Computed values

Task: estimate the DFT-r2SCAN result for Y4GaS3 in I4/mmm.
Answer: average QTAIM charge of Y 1.73 e, average QTAIM charge of Ga -2.03 e and average QTAIM charge of S -1.63 e

Task: estimate the DFT-r2SCAN result for RaPdO2 in Cmcm.
Answer: average QTAIM charge of Ra 1.61 e, average QTAIM charge of Pd 0.66 e and average QTAIM charge of O -1.14 e

Task: estimate the r²SCAN+U result for Mg30FeSnO32 in P4/mmm.
Answer: average QTAIM charge of Mg 1.74 e, average QTAIM charge of Fe 1.37 e, average QTAIM charge of Sn 1.38 e and average QTAIM charge of O -1.72 e

Task: estimate the DFT-r2SCAN result for Mg3Pd3Ga2 in Cmcm.
Answer: average QTAIM charge of Mg 1.58 e, average QTAIM charge of Pd -1.54 e and average QTAIM charge of Ga -0.06 e

Q: What does DFT-r2SCAN give for Ca11Pd4In9 in Cmmm?
A: The average QTAIM charge of Ca is 1.32 e, the average QTAIM charge of Pd is -1.32 e and the average QTAIM charge of In is -1.03 e.

Q: What does DFT-r2SCAN give for Ba2AgAu4Si3 in P-4m2?
A: The average QTAIM charge of Ba is 1.32 e, the average QTAIM charge of Ag is -0.01 e, the average QTAIM charge of Au is -0.85 e and the average QTAIM charge of Si is 0.26 e.

Q: What does DFT-r2SCAN give for Mn3Ni3As2P in P-62m?
A: The average QTAIM charge of Mn is 0.91 e, the average QTAIM charge of Ni is -0.01 e, the average QTAIM charge of As is -0.93 e and the average QTAIM charge of P is -0.84 e.

Q: What does r²SCAN+rVV10 give for C9H11IO3 in P-1?
A: The average QTAIM charge of C is 0.26 e, the average QTAIM charge of H is 0.11 e, the average QTAIM charge of O is -1.19 e and the average QTAIM charge of I is 0.04 e.